Calculated properties

crystal & theory & remark & result \\
\hline
SiI3N(C(CH3)(NCH(CH3)2))(CH(CH3)2) adsorbate on the Co/Si-terminated CoSi2(110) slab & rev-vdW-DF2 & a lower, chelated state may have been missed & nearest-neighbour I_ads–Co_surf distance 2.64 angstrom; longest intra-adsorbate C-C bond length 1.53 angstrom; d_max(C-N) within the adsorbate 1.51 angstrom; N–Si bond length in the adsorbate 1.71 angstrom; d_max(Si-I) within the adsorbate 2.57 angstrom \\
I atom adsorbed on the Co(0001) surface & rev-vdW-DF2 & - & nearest-neighbour I_ads–Co_surf distance 2.62 angstrom \\